When BiLuO2Cl2 in P21/m, #11 is calculated with r2SCAN+D4, the effective mass of electrons is 1.21 mₑ. We ran DFT-r2SCAN on CsIF6 in R-3, #148 and found that its effective mass of electrons is 4.03 mₑ.